formula; space group; case; theory; result
Al4Sb3As; P-43m; -; r²SCAN+rVV10; volume 27.5 Å3/atom
beta-Si3N4; P63/m; Cr on Si's site; the study of a defect (r²SCAN, along one configuration coordinate); "full width at half maximum of the defect emission at 300 K 0.68 eV; Huang–Rhys parameter S of the defect center 7.8"
AuTh4Se3; I4/mmm; -; r²SCAN+rVV10; volume 26.7 Å3/atom
Th5SbTe4; P4/mmm, no. 123; -; r²SCAN+rVV10; bulk modulus B0 90 GPa
Ba2Y2O5; C2/m, no. 12; -; r²SCANh; volume 17.3 Å3/atom
LuTiTaO6; Pna21; -; r2SCAN; bulk modulus B0 200 GPa
GeSiTe3; P1, no. 1; neutral Ge vacancy defect, Ge-rich conditions; r²SCAN+rVV10; formation energy E_f 1.47 eV
Ga4V2O9; C2/m, no. 12; gap: HSE06, wavelength: 589, thickness: 500; r²SCAN+U with independent particles and HSE06's gap, at 589 nm; "refractive index at 589 nm (for photon energies below the direct gap) 1.96; double refraction at 589 nm (if that is longer than the direct-gap wavelength) 0.061"
ScIr2O6; P-31m, no. 162; -; r2SCAN; "Js 0.00 T; magnitude of the spin polarisation of the Fermi-level density of states 0.00 %; energy advantage of parallel spin alignment over the best alternative arrangement -15 meV per magnetic atom"
AgCuZnSnTe4; I-4, no. 82; -; HSE06; "K_HSE06 45 GPa; elastic shear modulus μ at the HSE06 level 20 GPa; E (HSE06) 52 GPa"
Mg2Ti3O8; P63mc, no. 186; Ga interstitial; r²SCAN, against HSE06's band edges; trap depth of the deepest defect level, relative to the nearest band edge 0.84 eV
Nb3VS6; P6322, no. 182; -; r2SCAN; "G 75 GPa; Young's modulus E 180 GPa"